Computed values

Cl2 Gd2 Ge1 (No. 164) was studied in r2SCAN + spin-orbit coupling, where its orbital moments (spins along [0.08 0.17 1], Gd) equals 0.012 μB.
Ba1 La1 Mg2 (No. 123) was studied in r2SCAN, where its elastic constant (C33) equals 35.9 GPa.